compound & space group & functional & bulk modulus [GPa] \\
\hline
Sn$_2$Cu$_3$Ag$_3$ & Pmm2 & MACE-MPA-0 (machine-learned potential) & 78 \\